Relaxed structures from a DFT study of these cases:
- an O vacancy with added 2 H near the interface of SiO2 on Si0.75Ge0.25(001) strained to Si
- an O vacancy near the interface of SiO2 on Si0.75Ge0.25(001) strained to Si

They can include metastable forms and reference structures, such as a clean host or a free molecule. Learned potentials proposed many of the starting structures, and made any amorphous part.

A periodic cell (Ge20H8O68Si113), relaxed in r2SCAN:
209
Lattice="10.8886 0 0 0 10.8886 0 0.5327 0.1803 30.2467" pbc="T T T"
O 2.824 8.2 0.149
O 8.337 2.714 0.245
Si 4.411 4.121 0.638
Si 1.665 7.106 0.593
Si 3.943 9.323 0.626
Si 1.289 1.284 0.707
Si 9.15 9.107 0.741
Si 7.258 1.572 0.76
Si 9.453 3.782 0.833
Si 7.461 7.382 0.751
Si 2.82 5.42 1.843
Si 5.59 8.207 1.935
Si 2.835 0.044 1.964
Si 8.331 5.529 1.957
Si 0.104 8.208 1.96
Si 5.692 2.774 2.05
Si 8.3 10.853 2.089
Si 0.057 2.613 2.175
Si 4.224 1.406 3.317
Si 1.512 4.075 3.314
Si 4.214 6.779 3.252
Si 1.48 9.557 3.335
Si 7.013 4.156 3.388
Si 9.709 6.809 3.366
Si 6.861 9.553 3.4
Si 9.623 1.279 3.512
Si 2.88 8.175 4.644
Si 2.886 2.761 4.702
Ge 5.547 5.449 4.733
Si 8.306 8.189 4.7
Si 8.322 2.76 4.769
Ge 0.148 5.415 4.751
Ge 0.136 10.823 4.832
Ge 5.517 10.913 4.78
Ge 1.53 1.397 6.142
Si 4.208 4.076 6.142
Ge 1.546 6.837 6.117
Ge 6.955 6.842 6.137
Si 4.163 9.502 6.13
Ge 6.941 1.413 6.162
Si 9.672 4.062 6.17
Si 9.621 9.478 6.178
Si 0.136 2.728 7.547
Si 5.56 2.755 7.542
Si 2.885 5.446 7.516
Si 8.313 5.429 7.512
Si 5.553 8.196 7.517
Si 11.014 8.155 7.52
Si 2.854 10.874 7.523
Si 8.303 10.889 7.527
Si 4.2 1.374 8.865
Si 9.643 1.37 8.902
Si 1.537 4.07 8.87
Si 6.96 4.082 8.893
Si 4.212 6.826 8.891
Si 9.662 6.792 8.869
Si 1.485 9.517 8.878
Si 6.928 9.541 8.877
Ge 11.032 5.405 10.243
Si 8.303 8.17 10.2
Si 2.893 2.737 10.255
Si 8.308 2.74 10.286
Ge 5.577 5.437 10.276
Si 2.859 8.194 10.256
Ge 5.54 10.903 10.267
Ge 10.997 10.863 10.283
Si 9.598 9.477 11.634
Ge 1.544 1.369 11.663
Ge 6.896 1.413 11.71
Si 4.229 4.061 11.682
Si 9.698 4.057 11.666
Ge 1.517 6.8 11.663
Ge 6.977 6.842 11.668
Si 4.181 9.542 11.668
Si 11.057 2.714 13.044
Si 2.917 5.431 13.045
Si 8.375 5.445 13.01
Si 10.94 8.117 13
Si 5.559 8.216 13.012
Si 8.229 10.815 12.993
Si 2.869 10.884 13.095
Si 5.535 2.782 13.168
Si 9.624 1.28 14.248
Si 1.432 9.44 14.308
Si 1.556 4.09 14.4
Si 7.045 4.17 14.416
Si 4.254 6.859 14.385
Si 6.875 9.522 14.443
Si 4.141 1.394 14.542
Si 9.624 6.811 14.462
Si 10.914 10.754 15.593
Si 8.371 2.654 15.666
Si 2.797 8.148 15.697
Ge 11.054 5.431 15.779
Ge 5.81 5.737 15.802
Si 8.257 8.197 15.815
Si 2.971 2.964 15.939
Ge 5.569 10.924 15.908
O 1.06 0.915 16.321
H 5.832 2.811 16.375
Si 4.885 3.891 16.798
Si 10.047 3.639 16.953
Si 1.734 6.607 17.101
Si 3.958 9.597 17.092
Si 9.416 9.747 17.091
Si 7.303 1.181 17.157
O 2.262 2.712 17.444
Si 0.774 2.041 17.454
Ge 6.931 7.14 17.529
H 2.778 5.652 17.566
O 8.374 10.907 17.616
H 3.02 10.514 17.802
H 9.602 4.039 18.297
O 5.111 3.945 18.426
O 1.073 7.275 18.44
O 9.952 8.992 18.449
O 6.917 1.978 18.538
Si 5.326 8.55 18.622
O 11.189 1.239 18.776
Si 6.407 3.36 19.212
O 9.592 6.438 19.23
Si 10.613 7.709 19.196
O 7.615 4.448 19.27
Si 8.023 6.022 19.434
O 5.916 9.848 19.466
O 4.725 7.529 19.769
Si 10.921 1.26 20.366
O 9.334 1.203 20.735
O 5.897 3.065 20.697
O 11.036 8.168 20.688
O 0.683 2.625 20.9
O 7.749 6.367 21.011
Si 5.64 10.403 20.97
O 0.707 10.803 20.986
O 4.64 0.779 21.065
O 3.277 2.984 21.261
Si 4.551 7.666 21.38
Si 4.72 2.333 21.521
O 1.597 4.98 21.628
Si 10.942 9.47 21.642
O 7.045 10.893 21.57
O 3.023 7.29 21.742
Si 1.795 3.363 21.8
O 4.949 9.186 21.798
Si 8.592 0.282 21.857
O 9.366 9.751 21.911
O 5.497 6.65 22.196
Si 7 6.119 22.434
Si 2.317 6.088 22.562
O 6.989 4.557 22.889
O 0.804 9.186 23.036
O 5.19 2.533 23.061
O 8.71 1.021 23.281
O 1.525 2.841 23.303
O 3.461 5.264 23.359
O 7.657 6.985 23.635
O 1.314 6.695 23.665
Si 6.2 3.519 23.867
H 1.984 3.242 24.048
Si 0.649 8.069 24.192
O 9.992 7.77 24.459
Si 8.081 1.23 24.746
O 7.198 2.588 24.729
O 5.343 4.409 24.915
Si 3.911 5.143 24.896
Si 8.569 7.237 24.947
O 7.185 10.813 25.146
O 2.75 4.21 25.548
O 1.331 8.59 25.544
O 4.016 6.6 25.572
O 9.319 1.442 25.764
O 8.733 5.831 25.75
O 7.958 8.382 25.926
O 5.437 8.843 25.949
H 2.793 10.599 26.038
Si 6.881 9.572 26.155
O 0.753 2.703 26.392
Si 4.533 7.686 26.659
Si 2.127 9.449 26.659
Si 2.029 3.581 26.849
Si 10.152 2.251 26.881
O 9.353 3.627 27.221
Si 8.966 5.206 27.227
O 3.247 8.439 27.296
O 3.107 2.633 27.586
O 5.275 4.175 27.656
O 6.925 10.205 27.651
O 1.623 4.809 27.807
O 5.391 6.856 27.766
O 1.089 9.991 27.777
O 10.174 6.049 27.936
O 5.368 1.468 27.969
O 10.345 1.216 28.119
O 7.593 5.379 28.053
Si 4.562 2.838 28.255
Si 6.012 5.466 28.331
Si 6.153 0.255 28.719
Si 0.579 5.552 28.786
Si 11.019 10.79 28.804
O 9.913 9.762 29.408
O 1.382 6.756 29.505
O 5.103 10.215 29.534
H 7.711 7.333 29.562
O 7.223 0.957 29.698
O 4.42 3.131 29.844
O 10.928 4.469 29.848
O 5.764 5.383 29.938
H 2.343 2.41 29.964
O 0.957 0.351 30.113

A periodic cell (Ge20H8O68Si113, charge +2), relaxed in r2SCAN:
209
Lattice="10.8886 0 0 0 10.8886 0 0.5327 0.1803 30.2467" pbc="T T T"
O 2.811 8.209 0.147
O 8.321 2.716 0.249
Si 4.413 4.124 0.632
Si 1.655 7.114 0.587
Si 3.939 9.329 0.606
Si 1.274 1.299 0.703
Si 9.14 9.11 0.743
Si 7.25 1.567 0.76
Si 9.432 3.788 0.835
Si 7.447 7.386 0.754
Si 2.811 5.425 1.834
Si 5.573 8.212 1.933
Si 2.823 0.051 1.951
Si 8.307 5.532 1.965
Si 0.092 8.211 1.964
Si 5.68 2.773 2.052
Si 8.29 10.856 2.096
Si 0.038 2.619 2.177
Si 4.203 1.411 3.314
Si 1.491 4.085 3.306
Si 4.192 6.785 3.252
Si 1.466 9.569 3.332
Si 6.988 4.159 3.398
Si 9.688 6.815 3.367
Si 6.841 9.559 3.399
Si 9.606 1.289 3.52
Si 2.857 8.183 4.645
Si 2.86 2.767 4.695
Ge 0.123 5.418 4.747
Ge 5.513 5.451 4.741
Si 8.282 8.193 4.7
Si 8.298 2.765 4.779
Ge 0.118 10.829 4.838
Ge 5.491 10.916 4.777
Ge 1.509 1.411 6.148
Si 4.161 4.081 6.15
Ge 1.509 6.846 6.114
Ge 6.924 6.848 6.135
Si 4.139 9.509 6.134
Ge 6.91 1.414 6.165
Si 9.646 4.075 6.175
Si 9.594 9.485 6.178
Si 5.516 2.753 7.539
Si 8.278 5.441 7.516
Si 2.83 5.453 7.525
Si 5.524 8.2 7.521
Si 10.976 8.157 7.523
Si 2.829 10.881 7.528
Si 8.27 10.886 7.532
Si 10.997 2.741 7.553
Si 4.172 1.374 8.884
Si 9.614 1.378 8.892
Si 1.475 4.096 8.904
Si 6.908 4.089 8.877
Si 4.17 6.83 8.885
Si 9.611 6.812 8.885
Si 1.454 9.518 8.872
Si 6.901 9.534 8.892
Si 8.258 8.17 10.247
Si 8.251 2.74 10.253
Si 2.862 2.758 10.254
Ge 5.534 5.447 10.27
Ge 10.943 5.43 10.289
Si 2.82 8.194 10.254
Ge 5.521 10.892 10.288
Ge 10.958 10.857 10.269
Ge 1.498 1.385 11.63
Ge 6.9 1.406 11.715
Si 4.199 4.074 11.689
Si 9.534 4.086 11.675
Ge 1.461 6.835 11.677
Ge 6.904 6.831 11.708
Si 4.168 9.507 11.673
Si 9.564 9.504 11.656
Si 10.934 2.72 12.942
Si 2.873 5.455 13.03
Si 10.9 8.167 13.035
Si 2.859 10.897 13.037
Si 5.553 2.795 13.148
Si 8.197 5.407 13.128
Si 5.513 8.191 13.088
Si 8.22 10.831 13.055
Si 9.603 1.357 14.307
Si 1.419 4.09 14.256
Si 1.435 9.533 14.308
Si 9.54 6.815 14.422
Si 4.289 1.307 14.469
Si 4.165 6.828 14.453
Si 6.863 9.522 14.484
Si 6.877 4.103 14.64
Si 2.553 2.453 15.491
Si 11.024 10.931 15.604
Ge 10.982 5.446 15.701
Si 2.76 8.239 15.703
Si 8.375 2.655 15.83
Si 8.239 8.17 15.831
Ge 5.403 5.503 16.04
Ge 5.603 10.912 16.016
O 1.316 1.339 16.221
Si 1.623 6.667 16.976
Si 10.071 3.763 17.069
H 2.708 5.642 17.137
Si 9.547 9.709 17.081
O 2.636 3.023 17.201
Si 3.925 9.621 17.154
Si 7.403 1.088 17.29
Ge 6.813 7.083 17.507
Si 0.966 2.346 17.566
Si 3.99 4.213 17.647
O 8.486 10.808 17.649
H 2.978 10.563 17.823
O 5.227 3.237 18.055
O 10.179 8.935 18.364
H 9.742 4.128 18.454
O 1.09 7.022 18.473
O 7.165 1.798 18.74
Si 5.304 8.543 18.652
O 0.668 1.363 18.785
H 3.459 4.778 18.9
Si 6.457 3.194 19.134
O 7.512 4.43 19.052
O 9.508 6.45 19.159
Si 10.65 7.61 19.191
Si 7.945 5.988 19.376
O 5.964 9.834 19.432
O 4.72 7.529 19.799
Si 11.064 1.245 20.377
O 9.46 1.168 20.637
O 5.825 3.186 20.595
O 11.076 8.093 20.663
Si 5.702 10.429 20.932
O 0.8 10.731 20.894
O 4.715 0.818 20.957
O 0.723 2.616 20.981
O 7.709 6.244 20.957
O 3.283 2.975 21.225
Si 4.58 7.701 21.424
Si 4.742 2.356 21.475
O 7.122 10.932 21.477
Si 10.997 9.422 21.596
O 1.64 4.992 21.661
Si 8.674 0.281 21.783
O 3.056 7.316 21.787
O 4.994 9.234 21.774
O 9.421 9.734 21.805
Si 1.843 3.38 21.866
O 5.542 6.699 22.225
Si 7.024 6.096 22.435
Si 2.361 6.101 22.608
O 6.985 4.542 22.886
O 5.239 2.511 22.997
O 0.83 9.163 22.998
O 8.786 1 23.213
O 1.622 2.84 23.357
O 3.511 5.259 23.371
O 7.76 6.966 23.575
O 1.357 6.703 23.704
Si 6.224 3.482 23.86
H 2.021 3.273 24.123
Si 0.687 8.088 24.206
O 10.036 7.786 24.487
Si 8.147 1.194 24.691
O 7.242 2.537 24.668
O 5.351 4.329 24.921
Si 3.948 5.122 24.919
Si 8.61 7.222 24.938
O 7.257 10.773 25.089
O 1.387 8.666 25.516
O 2.755 4.227 25.561
O 4.09 6.582 25.572
O 9.381 1.43 25.702
O 8.748 5.808 25.726
O 7.961 8.35 25.906
O 5.454 8.852 25.939
Si 6.909 9.565 26.132
H 2.853 10.637 26.125
O 0.773 2.707 26.394
Si 4.57 7.687 26.663
Si 2.168 9.468 26.686
Si 10.17 2.237 26.856
Si 2.046 3.579 26.868
O 9.348 3.6 27.193
Si 8.978 5.184 27.207
O 3.268 8.418 27.291
O 3.131 2.623 27.579
O 6.948 10.223 27.618
O 5.282 4.187 27.659
O 1.651 4.791 27.848
O 5.428 6.869 27.778
O 1.105 9.966 27.801
O 10.195 6.025 27.9
O 5.395 1.476 27.969
O 7.614 5.371 28.046
O 10.344 1.192 28.088
Si 4.581 2.841 28.253
Si 6.035 5.47 28.335
Si 6.168 0.25 28.704
Si 0.58 5.549 28.787
Si 11.018 10.781 28.8
O 9.909 9.761 29.415
O 1.365 6.765 29.508
O 5.114 10.201 29.511
H 7.702 7.332 29.565
O 7.228 0.933 29.708
O 4.426 3.132 29.843
O 10.905 4.485 29.858
O 5.783 5.38 29.944
H 2.333 2.435 29.973
O 0.941 0.369 30.112

A periodic cell (Ge20H8O68Si113, charge +2), relaxed in r2SCAN:
209
Lattice="10.8886 0 0 0 10.8886 0 0.5327 0.1803 30.2467" pbc="T T T"
O 8.325 2.704 0.244
O 2.814 8.194 0.153
Si 4.402 4.113 0.634
Si 1.657 7.098 0.59
Si 3.937 9.316 0.615
Si 1.278 1.274 0.706
Si 7.448 7.37 0.749
Si 9.137 9.096 0.738
Si 7.248 1.56 0.753
Si 9.443 3.772 0.827
Si 2.809 5.412 1.841
Si 5.577 8.196 1.931
Si 2.826 0.034 1.96
Si 5.679 2.762 2.047
Si 8.315 5.517 1.955
Si 0.09 8.198 1.958
Si 8.287 10.843 2.087
Si 0.042 2.601 2.173
Si 4.209 1.397 3.315
Si 1.493 4.066 3.307
Si 4.197 6.771 3.25
Si 1.466 9.55 3.332
Si 6.994 4.145 3.389
Si 9.692 6.799 3.362
Si 6.844 9.544 3.395
Si 9.606 1.271 3.512
Si 2.861 8.165 4.643
Si 2.863 2.751 4.695
Ge 0.126 5.401 4.746
Ge 5.522 5.438 4.733
Si 8.286 8.178 4.695
Si 8.301 2.748 4.771
Ge 0.116 10.813 4.831
Ge 5.497 10.899 4.776
Ge 1.509 1.39 6.142
Si 4.171 4.069 6.14
Ge 1.519 6.825 6.112
Ge 6.932 6.833 6.132
Si 4.143 9.491 6.13
Ge 6.916 1.399 6.161
Si 9.649 4.054 6.17
Si 9.598 9.468 6.173
Si 5.523 2.742 7.528
Si 10.999 2.719 7.548
Si 2.844 5.433 7.523
Si 8.285 5.422 7.51
Si 10.985 8.141 7.513
Si 5.53 8.183 7.518
Si 2.83 10.861 7.521
Si 8.277 10.871 7.528
Si 4.171 1.365 8.862
Si 9.617 1.359 8.897
Si 1.488 4.066 8.893
Si 6.916 4.072 8.872
Si 4.181 6.813 8.886
Si 9.627 6.79 8.871
Si 1.46 9.496 8.869
Si 6.907 9.521 8.885
Si 8.275 8.15 10.226
Si 2.863 2.725 10.255
Si 8.253 2.726 10.256
Ge 5.544 5.424 10.271
Ge 10.968 5.407 10.268
Si 2.829 8.175 10.254
Ge 10.969 10.836 10.269
Ge 5.517 10.895 10.261
Ge 1.507 1.348 11.648
Si 9.575 9.475 11.646
Ge 6.876 1.402 11.707
Si 4.198 4.051 11.681
Si 9.572 4.066 11.657
Ge 1.484 6.794 11.674
Ge 6.931 6.816 11.69
Si 4.167 9.524 11.65
Si 10.953 2.701 12.948
Si 2.884 5.41 13.049
Si 10.92 8.124 13.019
Si 5.537 8.217 13.021
Si 8.206 10.814 13.007
Si 8.252 5.399 13.099
Si 2.863 10.864 13.077
Si 5.515 2.774 13.163
Si 9.582 1.315 14.255
Si 1.452 4.027 14.299
Si 1.438 9.451 14.326
Si 9.583 6.793 14.439
Si 4.208 6.866 14.375
Si 4.24 1.313 14.529
Si 6.87 9.517 14.455
Si 6.928 4.087 14.567
Si 10.98 10.868 15.554
Si 2.496 2.404 15.659
Ge 10.99 5.367 15.727
Si 2.803 8.159 15.732
Si 8.352 2.616 15.775
Si 8.296 8.217 15.802
Ge 5.676 5.725 15.867
Ge 5.599 10.886 15.992
O 1.186 1.218 16.173
Si 10.011 3.681 17.047
Si 1.658 6.561 17.002
Si 9.55 9.742 17.08
H 2.745 5.401 17.217
Si 3.937 9.602 17.156
Si 7.372 1.083 17.258
O 2.38 2.85 17.297
Si 0.848 2.221 17.55
Ge 6.93 7.214 17.54
Si 4.442 4.899 17.668
O 8.472 10.827 17.669
H 2.969 10.543 17.794
O 5.205 3.533 18.081
O 10.193 8.92 18.333
H 9.638 4.092 18.406
O 1.14 7.021 18.472
O 7.062 1.864 18.657
Si 5.349 8.621 18.687
O 0.483 1.236 18.755
H 4.182 5.657 18.905
Si 6.443 3.275 19.133
O 7.533 4.482 19.096
O 9.572 6.443 19.195
Si 10.694 7.624 19.186
Si 7.998 6.028 19.407
O 5.967 9.925 19.47
O 4.795 7.616 19.851
Si 11.014 1.263 20.368
O 5.839 3.196 20.599
O 11.112 8.143 20.646
O 9.423 1.222 20.701
O 0.742 2.664 20.845
O 4.679 0.859 20.992
O 7.731 6.305 20.978
Si 5.688 10.491 20.98
O 0.774 10.786 20.95
O 3.288 3.05 21.206
Si 4.728 2.405 21.477
Si 4.609 7.756 21.471
O 7.098 11 21.54
O 1.634 5.046 21.618
Si 10.979 9.453 21.602
Si 8.661 0.299 21.827
Si 1.818 3.426 21.788
O 3.082 7.348 21.792
O 5.002 9.29 21.831
O 9.391 9.741 21.781
O 5.566 6.746 22.269
Si 7.047 6.132 22.456
Si 2.365 6.128 22.59
O 6.998 4.572 22.889
O 5.219 2.565 23
O 0.795 9.183 23.009
O 8.812 0.97 23.274
O 1.54 2.871 23.267
O 3.501 5.271 23.357
O 7.795 6.987 23.596
O 1.355 6.725 23.685
Si 6.225 3.514 23.859
H 1.953 3.265 24.045
Si 0.696 8.105 24.216
O 10.059 7.794 24.552
Si 8.123 1.196 24.723
O 7.234 2.549 24.657
O 5.355 4.369 24.918
Si 3.93 5.124 24.908
Si 8.624 7.235 24.972
O 7.214 10.784 25.106
O 2.749 4.199 25.53
O 1.436 8.69 25.499
O 4.041 6.578 25.582
O 9.333 1.425 25.762
O 8.745 5.816 25.752
O 7.961 8.366 25.925
O 5.445 8.831 25.93
Si 6.887 9.562 26.14
H 2.876 10.659 26.164
O 0.758 2.693 26.374
Si 4.553 7.677 26.664
Si 2.183 9.482 26.696
Si 2.029 3.572 26.841
Si 10.163 2.237 26.88
O 9.36 3.61 27.22
Si 8.971 5.188 27.232
O 3.271 8.425 27.311
O 3.106 2.627 27.578
O 6.919 10.213 27.627
O 5.265 4.176 27.658
O 1.62 4.799 27.798
O 5.417 6.856 27.771
O 1.096 9.964 27.795
O 10.172 6.038 27.941
O 5.367 1.468 27.97
O 10.361 1.203 28.117
O 7.597 5.354 28.058
Si 4.557 2.836 28.253
Si 6.018 5.458 28.336
Si 6.148 0.249 28.709
Si 0.579 5.54 28.784
Si 11.02 10.773 28.808
O 9.904 9.752 29.409
O 1.381 6.743 29.506
O 5.102 10.203 29.525
H 7.698 7.319 29.561
O 7.218 0.939 29.697
O 4.407 3.125 29.844
O 10.928 4.459 29.852
O 5.763 5.373 29.944
H 2.329 2.399 29.962
O 0.946 0.332 30.128

A periodic cell (Ge20H8O68Si113), relaxed in r2SCAN:
209
Lattice="10.8886 0 0 0 10.8886 0 0.5327 0.1803 30.2467" pbc="T T T"
O 2.823 8.199 0.149
O 8.336 2.713 0.245
Si 4.41 4.12 0.637
Si 1.664 7.106 0.593
Si 3.942 9.322 0.626
Si 1.288 1.284 0.707
Si 9.148 9.107 0.741
Si 7.257 1.572 0.76
Si 9.452 3.782 0.833
Si 7.459 7.382 0.75
Si 2.819 5.42 1.842
Si 5.589 8.207 1.935
Si 2.835 0.044 1.964
Si 8.33 5.529 1.957
Si 0.102 8.208 1.96
Si 5.691 2.775 2.05
Si 8.299 10.853 2.089
Si 0.057 2.613 2.174
Si 4.223 1.406 3.317
Si 1.511 4.075 3.313
Si 4.213 6.778 3.252
Si 1.478 9.558 3.335
Si 7.012 4.156 3.388
Si 9.708 6.809 3.366
Si 6.86 9.553 3.4
Si 9.623 1.28 3.512
Si 2.879 8.176 4.643
Si 2.886 2.761 4.702
Ge 5.546 5.449 4.733
Si 8.306 8.189 4.7
Si 8.322 2.76 4.769
Ge 0.147 5.415 4.751
Ge 0.135 10.823 4.832
Ge 5.516 10.913 4.78
Ge 1.53 1.398 6.142
Si 4.207 4.076 6.142
Ge 1.545 6.837 6.117
Ge 6.954 6.842 6.137
Si 4.162 9.502 6.13
Ge 6.94 1.414 6.162
Si 9.672 4.062 6.169
Si 9.62 9.478 6.178
Si 0.135 2.728 7.547
Si 5.56 2.755 7.542
Si 2.885 5.446 7.516
Si 8.312 5.43 7.512
Si 5.552 8.196 7.517
Si 11.013 8.155 7.52
Si 2.854 10.874 7.523
Si 8.302 10.889 7.527
Si 4.199 1.375 8.865
Si 9.643 1.37 8.902
Si 1.536 4.07 8.87
Si 6.96 4.082 8.893
Si 4.211 6.826 8.891
Si 9.662 6.792 8.869
Si 1.485 9.517 8.878
Si 6.927 9.542 8.876
Ge 11.032 5.406 10.242
Si 8.303 8.171 10.2
Si 2.893 2.737 10.255
Si 8.308 2.74 10.286
Ge 5.577 5.438 10.275
Si 2.859 8.194 10.256
Ge 5.54 10.904 10.267
Ge 10.997 10.864 10.283
Si 9.598 9.478 11.634
Ge 1.544 1.37 11.662
Ge 6.897 1.413 11.71
Si 4.229 4.061 11.682
Si 9.698 4.057 11.666
Ge 1.517 6.801 11.663
Ge 6.977 6.842 11.668
Si 4.181 9.542 11.667
Si 11.058 2.715 13.044
Si 2.917 5.432 13.045
Si 8.376 5.446 13.009
Si 10.941 8.118 13
Si 5.56 8.217 13.011
Si 8.23 10.816 12.993
Si 2.869 10.885 13.094
Si 5.535 2.783 13.168
Si 9.626 1.281 14.248
Si 1.433 9.441 14.307
Si 1.557 4.09 14.4
Si 7.045 4.171 14.415
Si 4.254 6.86 14.385
Si 6.876 9.523 14.442
Si 4.141 1.394 14.542
Si 9.625 6.812 14.462
Si 10.915 10.754 15.594
Si 8.372 2.655 15.665
Si 2.798 8.149 15.696
Ge 11.054 5.432 15.779
Ge 5.81 5.737 15.802
Si 8.258 8.197 15.816
Si 2.971 2.964 15.938
Ge 5.57 10.925 15.907
O 1.062 0.914 16.323
H 5.833 2.811 16.375
Si 4.885 3.891 16.798
Si 10.048 3.64 16.953
Si 1.734 6.608 17.1
Si 3.959 9.598 17.092
Si 9.417 9.747 17.091
Si 7.304 1.181 17.156
O 2.263 2.713 17.444
Si 0.775 2.042 17.455
Ge 6.931 7.14 17.528
H 2.779 5.653 17.565
O 8.375 10.908 17.614
H 3.022 10.514 17.802
H 9.604 4.04 18.298
O 5.112 3.945 18.426
O 1.074 7.276 18.439
O 9.952 8.993 18.449
O 6.918 1.979 18.537
Si 5.327 8.55 18.622
O 11.19 1.24 18.778
Si 6.408 3.361 19.212
O 9.592 6.438 19.228
Si 10.613 7.709 19.196
O 7.616 4.449 19.269
Si 8.023 6.022 19.433
O 5.916 9.848 19.466
O 4.724 7.529 19.768
Si 10.922 1.259 20.367
O 9.334 1.201 20.736
O 5.899 3.065 20.696
O 11.036 8.166 20.688
O 0.684 2.622 20.904
O 7.75 6.367 21.011
Si 5.639 10.403 20.97
O 0.707 10.8 20.984
O 4.641 0.78 21.064
O 3.279 2.985 21.257
Si 4.551 7.666 21.38
Si 4.721 2.334 21.52
O 1.597 4.979 21.632
Si 10.942 9.468 21.641
O 7.045 10.892 21.572
O 3.023 7.288 21.742
Si 1.797 3.361 21.802
O 4.947 9.186 21.797
Si 8.592 0.28 21.857
O 9.366 9.748 21.91
O 5.497 6.651 22.196
Si 7.001 6.12 22.433
Si 2.318 6.086 22.564
O 6.99 4.558 22.889
O 0.804 9.183 23.035
O 5.19 2.535 23.06
O 8.712 1.018 23.282
O 1.534 2.836 23.304
O 3.463 5.263 23.359
O 7.658 6.986 23.634
O 1.318 6.695 23.669
Si 6.201 3.52 23.866
H 1.991 3.241 24.049
Si 0.65 8.068 24.193
O 9.993 7.767 24.461
Si 8.082 1.23 24.745
O 7.199 2.587 24.727
O 5.345 4.409 24.916
Si 3.914 5.143 24.896
Si 8.569 7.237 24.947
O 7.186 10.813 25.146
O 2.752 4.213 25.55
O 1.329 8.593 25.545
O 4.019 6.601 25.569
O 9.32 1.442 25.763
O 8.73 5.83 25.751
O 7.959 8.382 25.926
O 5.437 8.844 25.95
H 2.795 10.599 26.041
Si 6.881 9.572 26.156
O 0.754 2.704 26.391
Si 4.535 7.686 26.658
Si 2.128 9.449 26.66
Si 2.03 3.581 26.849
Si 10.152 2.251 26.88
O 9.353 3.627 27.22
Si 8.965 5.205 27.227
O 3.247 8.437 27.295
O 3.107 2.632 27.585
O 5.274 4.174 27.656
O 6.926 10.205 27.652
O 1.624 4.807 27.809
O 5.393 6.855 27.765
O 1.09 9.991 27.779
O 10.174 6.048 27.934
O 5.368 1.467 27.97
O 10.347 1.216 28.118
O 7.593 5.377 28.056
Si 4.561 2.838 28.255
Si 6.012 5.465 28.331
Si 6.152 0.255 28.72
Si 0.578 5.552 28.785
Si 11.018 10.789 28.805
O 9.912 9.762 29.408
O 1.38 6.756 29.505
O 5.103 10.214 29.533
H 7.708 7.334 29.561
O 7.222 0.957 29.699
O 4.418 3.13 29.844
O 10.926 4.47 29.848
O 5.762 5.382 29.938
H 2.342 2.406 29.962
O 0.955 0.35 30.116
